{"compound": "Au4 Cu2 Sr3(001) surface", "space_group": "C2/m", "system": "8.4 Å thin film", "method": "r²SCAN", "workfunction [eV]": 3.12}
{"compound": "Ni5 Si1(010) surface", "space_group": "Cmmm", "system": "5.1 Å thin film", "method": "r²SCAN", "workfunction [eV]": 4.88}
{"compound": "Pt1 Rh1(110) surface", "space_group": "I4_1/amd", "system": "5.4 Å thin film", "method": "rev-vdW-DF2", "workfunction [eV]": 5.38}
{"compound": "As3 Ba1(010) surface", "space_group": "P2_1/c", "system": "11.7 Å thin film", "method": "HSE", "workfunction [eV]": 4.02}